Computed values

When a Zr self-interstitial (Zr(i)) in AlZr3 [Pm-3m] is calculated with RPBE + transition-state theory with r2SCAN vibrations (remark: the same calculation in r2SCAN missed its lab check on diffusion in compounds; its lowest form is Zr on Al's site plus Al interstitial), the log10 of the defect's own diffusion coefficient in cm²/s at 300 °C is -9.5.
When the reaction O-H* + WCl5 → O-WCl4* + HCl on amorphous Al2O3 with 7.2 OH per nm² (1.11 nm² cell, gas at 10 Pa) is calculated with transition-state theory on rev-vdW-DF2//r2SCAN+rVV10 (remark: this method missed its lab check on sticking probabilities; a lower path may exist; includes a surface proton's move; one patch of a glass that a learned potential made; the adsorbed molecule has a nearly broken bond; the slab has a lower form; with estimated vibrations), the Arrhenius activation energy of the reaction from the adsorbed state (250 °C) is 0.78 eV and the log10 of the rate constant of the reaction from the adsorbed state in s⁻¹ (250 °C) is 6.2.
When the bound Cl–vacancy pair, with the vacancy on the Al site, in Ni3Al (trinickel aluminide) [Pm-3m] (Cl at a site neighboring 12 Ni) is calculated with r2SCAN (remark: run without spin, though r2SCAN would give the crystal moments), the shortest Cl-Ni distance is 2.25 Å and the distance of Cl from the nearest ideal Al site (a vacated one) is 0.44 Å.
When an H atom (neighbours In at 1.73 Å (which has 5 O); nearest O at 2.32 and 2.42 Å) at interstitial H (charge -1; as H on metal; nearest metals In at 1.7 Å, Ga at 2.6 Å, Zn at 2.7 Å, Ga at 2.8 Å and Zn at 3.1 Å) in amorphous In-Ga-Zn-O (In:Ga:Zn = 2:1:3) is calculated with LAK on r2SCAN geometries (remark: such values missed their lab check, which had only other elements; a learned potential made the glass; usually not the lowest form at this charge; includes a lasting rearrangement of the glass), the quadrupole coupling C_Q of ²H is 0.061 MHz and the field-gradient asymmetry η is 0.11.
When gaseous GeH2(CF3)⁻ (singlet, anion of: dihydrido(trifluoromethyl)germanium) is calculated with ωB97X-D3(BJ), the zero-point energy is 0.726 eV, the lowest harmonic wavenumber is 141 cm-1 and the highest harmonic wavenumber is 1866 cm-1.
We ran optB88-vdW//r2SCAN+rVV10 on the reaction iPrOH → OiPr* + H* (by O-H scission; iPrOH = isopropanol) on pristine Cu(111) (supercell area of 0.88 nm²) (remark: r2SCAN+rVV10 missed its lab check on barriers) and found that its activation barrier (from the adsorbed state) is 1.15 eV and its transition-state energy (relative to the separated reactants) is 0.55 eV.
When Ir at the Si position (IrSi) in quartz (silica) [P3_221] (charge +2, spin 1/2, about C2 symmetry, nucleus: O with 1 Si at 1.74 Å and 1 Ir at 1.77 Å, 1.77 Å from the atom with the most spin, mean of 2 alike) is calculated with HSE06, the net p spin on the atom (in its PAW sphere) is 0.097 electrons.
We ran r2SCAN on a vacancy–N defect pair (VO–NO) in monoclinic hafnium oxide [P2_1/c] (in the lowest-lying minimum on its diffusion path) (remark: a rival form or path lies close; not checked against measurements) and found that its lowest principal value of the elastic dipole (positive if it expands the crystal) (charge +1, Fermi level at the valence band top) is -3.0 eV, its middle principal value of the elastic dipole (positive if it expands the crystal) (charge +1, Fermi level at the valence band top) is 2.2 eV and its highest principal value of the elastic dipole (positive if it expands the crystal) (charge +1, Fermi level at the valence band top) is 3.6 eV.
When the surface step Al(Me-amd)(CH3)2(ads) → Al(Me-amd)(CH3)(ads) + CH3(ads) on the Al/Co termination of CoAl(110) (Me-amd: N,N'-dimethylacetamidinate) is calculated with r2SCAN+rVV10//rev-vdW-DF2 (remark: the same calculation in rev-vdW-DF2 missed its lab check; a bond is so stretched that an adsorbate may be little more than its pieces; the slab's lower magnetic state isn't used), the activation barrier from the adsorbed reactant is 0.40 eV.
We ran r2SCAN ΔSCF on HSE06 geometries on a Si atom (bonded to 3 O at 1.62 to 1.65 Å; 1.4 Å from the defect's centre; 3.1 Å into the amorphous SiO2 from the interface at the C face (000-1) of 4H-SiC) at an O vacancy (charge 0; 3.8 Å into the amorphous SiO2 from the interface at the C face (000-1) of 4H-SiC) in a stack of SiO2 on the (0001) and (000-1) surfaces of 4H-SiC (remark: atoms' shifts narrowly missed their lab check; one small model of the interface; the frozen core made Si's shifts 12% too large in test molecules; includes this model's interface dipole) and found that its core-level Si 2p binding-energy shift (relative to the mean line inside the 4H-SiC without the defect) is 1.83 eV.
We ran rev-vdW-DF2 on CH3C(CH3)CH3/Ru(0001) and found that its net Bader charge on the adsorbate is -0.20 e, its work function change on adsorption (one adsorbate per 1.02 nm²) is -0.71 eV and its highest harmonic wavenumber of the adsorbate is 2928 cm-1.
When the gas-phase ion-pair dissociation e⁻ + GaO(OH) → Ga(OH)⁺ + O⁻ + e⁻ is calculated with CCSD(T)//ωB97X-D3(BJ) (remark: not checked against measurements), the thermochemical threshold energy at 0 K is 11.56 eV.